crystal; symmetry; system; method; remark; isotropic ²⁷Al hyperfine coupling a [MHz]; axial ²⁷Al hyperfine coupling b (A∥ = a + 2b) [MHz]
wurtzite aluminium nitride; P6₃mc; Al-site Li, charge +1, spin 3/2, about C3v symmetry, nucleus: Al with 4 N at 1.87 to 1.90 Å, 1.9 Å from the atom with the most spin, mean of 6 alike; PBEsol on HSE06 geometries; the isotropic part lacks core polarization; -7.00; 0.37